Sc2CBi (P6_3/mmc) by r2SCAN meta-GGA -> bulk modulus 97 GPa
La-Hg-Sn compound LaHgSn2 (P4/mmm) by r2SCAN meta-GGA -> bulk modulus 59 GPa
nickel palladium sulfide (Ni2PdS4) (Imma) by r2SCAN+rVV10 -> bulk modulus 103 GPa
Mn4Co3 (R-3) by r2SCAN meta-GGA -> bulk modulus 170 GPa
BaZr(BO3)2 (R-3c) by r2SCAN+rVV10 -> bulk modulus 102 GPa
copper gallium chromium telluride (CuGaCr4Te8) (F-43m) by r2SCAN meta-GGA -> bulk modulus 57 GPa
TbCoSi3 (I4mm) by r2SCAN meta-GGA -> bulk modulus 133 GPa
VFe6Ge (P4/mmm) by r2SCAN meta-GGA -> bulk modulus 137 GPa
strontium magnesium arsenide (Sr2MgAs2) (Ibam) by r2SCAN+rVV10 -> bulk modulus 46 GPa
Ca-Mg-Zn compound Ca3Mg2Zn9 (Immm) by r2SCAN meta-GGA -> bulk modulus 56 GPa
Au11V6O26 (P-1) by r2SCAN+U -> bulk modulus 54 GPa
strontium palladium arsenide (SrPdAs) (P6_3/mmc) by r2SCAN meta-GGA -> bulk modulus 71 GPa
NiZnAl4 (I41/amd) by r2SCAN meta-GGA -> bulk modulus 102 GPa
Sc5Te8 (C2/m) by r2SCAN+rVV10 -> bulk modulus 39 GPa
lanthanum rhenium oxide (La2ReO5) (I4/m) by r2SCAN meta-GGA -> bulk modulus 145 GPa
Ac5Pt2O12 (C2/m) by r2SCAN meta-GGA -> bulk modulus 126 GPa
AgCuHgGeSe4 (I-4) by r2SCAN+rVV10 -> bulk modulus 61 GPa
erbium hafnium oxide (Er2Hf2O7) (Fd-3m) by r2SCAN meta-GGA -> bulk modulus 188 GPa
Ac-Ir-Ga compound AcIr3Ga2 (P6/mmm) by r2SCAN meta-GGA -> bulk modulus 175 GPa
Hf6NiTe2 (P-62m) by r2SCAN meta-GGA -> bulk modulus 132 GPa
sodium lead sulfide (Na2Pb3S4) (C2/m) by r2SCAN+rVV10 -> bulk modulus 23 GPa
potassium cerium sulfide (K2Ce2S5) (Cmce) by r2SCAN+rVV10 -> bulk modulus 47 GPa
thulium scandium sulfide (Tm2Sc3S6) (C2/m) by r2SCAN meta-GGA -> bulk modulus 86 GPa
lanthanum fluoride (LaF3) (P6_3/mmc) by r2SCAN meta-GGA -> bulk modulus 122 GPa; vs lab value: LaF3 (tysonite, P-3c1): bulk modulus 104.9 GPa
Ir-Pt compound Ir5Pt (P4/mmm) by r2SCAN meta-GGA -> bulk modulus 356 GPa
Cd5Te4S (I-4) by r2SCAN meta-GGA -> bulk modulus 43 GPa
zinc manganese oxide (ZnMnO3) (R-3) by r2SCAN meta-GGA -> bulk modulus 195 GPa
Ca2Rh3Au (R-3m) by r2SCAN meta-GGA -> bulk modulus 122 GPa
CaAcPt4 (F-43m) by r2SCAN meta-GGA -> bulk modulus 144 GPa
barium terbium antimonide (BaTbSb) (I4/mmm) by r2SCAN meta-GGA -> bulk modulus 37 GPa
Cu2HgSiTe3S (Cm) by r2SCAN meta-GGA -> bulk modulus 55 GPa
Ag10Si4O13 (P-1) by r2SCAN meta-GGA -> bulk modulus 73 GPa